* Bi₃SbSeSTe₄, nanosheet: PBEsol (remark: doubtful) IP 5.27 eV
* PbB2GeO6 (space group R-3), In substituting for Pb, 1 in 4: PBE substitution energy E_sub 1.25 eV